| formula | space group | system | method | remark | result |
|---|---|---|---|---|---|
| OH-modified Si(111) with one Si–OH bond at every surface Si atom | - | band of the Si-O stretch of OH bonded to Si (mixed with the bend of OH bonded to Si; motion of the slab's own bonds; 5 modes per cell) at the reacting site after the step O-H* + HfCl4 → O-HfCl3* + HCl, 1.2 nm² surface cell | r2SCAN+rVV10 | an idealized termination; the product may have lower forms | lowest harmonic frequency in the band 799 1/cm; harmonic vibrational frequency of the band's highest mode 839 1/cm; harmonic IR band position for out-of-plane polarization 832 1/cm; harmonic vibrational frequency (E ∥ surface) 805 1/cm |
| Ca at the coincidence interface of Cu(111) with Ru(0001) | - | one solute atom per 0.72 nm², matched at 13:12 surface cells, rotated by 16.1°, Ru strained by -2.7% and -2.7% | DFT (r2SCAN) | this method missed its lab check; an idealized interface, with no sites tried inside the Ru; the conductor would break within itself first | Rice-Wang change in cleavage work per impurity atom (negative when embrittling), impurity left on the Ru side of the cleaved interface -2.41 eV; change in work of separation per unit area (solute on the Ru fracture surface) -0.54 J/m² |
| bare Ir(111) | - | N atom (in C2H6N; bonded to 2 C, and to Ir of the surface) of the adsorbed product of the step Ti(NMe2)3* → Ti(NMe2)2* + NMe2* (earlier: Ti(NMe2)4 dissociates at its bond to NMe2), coverage 0.98 per nm² | r2SCAN ΔSCF on r2SCAN+rVV10 geometries | not checked against measurements; the product may have lower forms | N 1s binding energy shift with respect to N bound to 2 C and one Ti in gas-phase TDMAT (work function of the adsorbate-free surface added) 0.08 eV; initial-state part of the N 1s shift (relative to N bonded to 2 C and Ti in gaseous Ti(NMe2)4, after adding the adsorbate-free surface's work function) 3.06 eV; final-state (screening) part of the N 1s shift (relative to N bonded to 2 C and Ti in gaseous Ti(NMe2)4, after adding the adsorbate-free surface's work function) -2.98 eV |
| BN | F-43m | Cu on B's site, charge +1, spin 3/2, about Td symmetry, nucleus: B with 4 N at 1.54 to 1.57 Å, 2.61 Å from the atom with the most spin, mean of 12 alike | DD-PBE0 on HSE06 geometries | the sign means little, as η is near 1 | boron-11 quadrupole coupling constant (QCC) -0.27 MHz |